| Compound | Symmetry | Theory | Remark | Alloy formation enthalpy from the Pmm2 parent compounds Cu₃SbSe₄ and Cu₃BiSe₄ [meV per atom] |
|---|---|---|---|---|
| BiCu₆SbSe₈ | Amm2, No. 38 | OFR2 | doubtful: it includes the strain energy of another functional's geometry | -0.525 |